Calculated properties

Formula  Symmetry  Method  Result
Ga4O5  Pnma  r2SCAN  density 5.50 g cm⁻³; formation energy ΔE_cp relative to the most competing phases 29 meV atom⁻¹; cohesive energy of the solid 4.76 eV atom⁻¹
YPdRuO5  P21/c  r2SCAN  atomic volume 11.9 Å³ per atom
Au2RuO5  Amm2  r2SCAN  formation enthalpy -0.46 eV atom⁻¹
Sr2CoSe4  Pc  r2SCAN  atomic volume 26.2 Å³ per atom
Cu3AsP  P42/nmc  r2SCAN+rVV10  atomic volume 15.7 Å³ per atom
VWCr2  P4/nmm  r2SCAN  calculated band gap 0.00 eV
Bi3SbTe6  C2/m  r2SCAN+rVV10  formation enthalpy -0.24 eV atom⁻¹
LiMgGaAlPbBi  P3m1  r2SCAN  total magnetic moment per atom 0.00 μB/atom
GeV2O7  R-3c  r2SCAN+rVV10  density 3.20 g cm⁻³; formation energy ΔE_cp relative to the most competing phases 27 meV atom⁻¹; cohesive energy of the solid 5.68 eV atom⁻¹
Ta3MoS8  Cm  PBEsol+DMFT at 600 K with a fixed double counting, paramagnetic  PM-state E_gap (DMFT) 0.0 eV; ratio of the DMFT effective mass to the band mass 1.00; Sommerfeld coefficient γ per formula unit from DMFT 16.6 mJ/(mol K²); largest DMFT instantaneous local moment m_inst along the spin quantisation axis 1.76 Bohr magnetons; largest persistent on-site moment along one axis in the paramagnetic DMFT solution 0.20 Bohr magnetons
CoNiGe  P63/mmc  r2SCAN  density 9.15 g cm⁻³; formation energy ΔE_cp relative to the most competing phases 109 meV atom⁻¹; cohesive energy of the solid 4.49 eV atom⁻¹; N(E_F) 0.60 per eV per atom
FePtInO5  R3m  r2SCAN+U  atomic volume 11.9 Å³ per atom